First-principles data

formula & system & method & remark & result \\
\hline
one Zr atom on free-standing monolayer 1H-MoS2 with Nb in place of one Mo & - & r2SCAN+rVV10 & this method missed its lab check; a lower state that displaces an atom of the sheet isn't counted & binding energy (at its deepest site, against the free atom, positive if bound) 4.43 eV; energy relative to bulk Zr (at its deepest site) 1.52 eV; energy relative to an adatom on the pristine sheet (at its deepest site) -1.48 eV \\
first intermediate (INT1) of the Ga(OH)F(H2O)-OGa(OH)2(H2O) + HF2⁻ reaction in water (Ga–O bond cleavage, cluster model of Ga2O3) & 3 further explicit waters, etchant at 1 mol/L, a path on which the metal first binds the new group; at this point: with the bond whole and a new group other than water on the metal & ωB97M-V/SMD//B3LYP-D4 & - & Ga-O Wiberg bond order (bond to the leaving group) 0.40; intrinsic atomic orbital charge on the central Ga 1.36 e; intrinsic atomic orbital charge on the leaving O -0.83 e \\
CF2 on the (0001) surface of cobalt & - & optB88-vdW//rev-vdW-DF2 & the same calculation in rev-vdW-DF2 missed its lab check & formation energy (against HF(g), CH4(g) and H2(g)) 2.21 eV \\
Co_ad on free-standing ML 2H-MoSe2 & - & HSE06 & such sites, shapes and spins missed their lab check & net spin moment (charge +1) 2 μB; distance from the Co atom to its nearest neighbour, Se (charge +1) 2.38 Å; height of the Co atom above the sheet's outer atomic plane (charge +1) 1.33 Å; Bader charge of the Co atom (charge +1) 0.59 e; distance from the Co atom to its nearest neighbour, Se (charge 0) 2.39 Å; height of the Co atom above the sheet's outer atomic plane (charge 0) 1.39 Å \\